crystal, space group, case, measured, theory, result
InBN₂, R3m, pressurized to 2.5 GPa, -, GGA-PBEsol, lattice constant a 3.026 Å; cell length c 15.47 Å; mass per unit volume 6.240 g/cm^3; average distance from each atom to its closest neighbor 1.693 Å; shortest N–neighbor distance in the first coordination shell 1.448 Å; longest N–neighbour distance in the first coordination sphere 1.822 Å
Li₂Pb, Fm3̄m, -, -, SCAN, average v_F 6.970 10⁵ m/s
rhombohedral Al4C3, R-3m, -1.6% biaxial strain in the (0001) plane, "unstrained Al4C3 (R-3m): a = 3.33, c = 24.89 Å (X-ray diffraction), density 2.99 g/cm³ (theoretical density)", GGA-PBE, lattice constant a 3.300 Å; cell length c 25.24 Å; mass per unit volume 3.012 g/cm^3; average distance from each atom to its closest neighbor 1.963 Å; shortest C–neighbor distance in the first coordination shell 1.928 Å; longest C–neighbour distance in the first coordination sphere 2.202 Å
TiPtSe₄, P2/m, pressurized to 2 GPa, -, r²SCAN+D3(BJ), longest Pt–neighbour distance in the first coordination sphere 2.537 Å; relative change in volume ΔV/V_0 -4.976 %
PtCu₂, I4/mmm, -, -, GGA-PBE, density of states within about 0.2 eV of the Fermi energy 0.382 states/eV per atom; average v_F 7.738 10⁵ m/s; Drude plasma energy ħω_p averaged over directions 6.902 eV; basal-plane Drude plasma energy ħω_p 7.149 eV; c-axis Drude plasma frequency 6.380 eV; ⟨ρλ⟩ (orientational average) 8.375 10⁻¹⁶ Ω m²
BaSb₂, P2₁/m, -, -, GGA-PBEsol, ΔH_f -0.76 eV/atom
Cr, Im-3m, -, bulk modulus 160.2 GPa, MEAM (force field), bulk modulus B 191 GPa
PtCuSn2, P-3m1, -, -, GGA-PBEsol, mean atomic volume 19.2 A^3/atom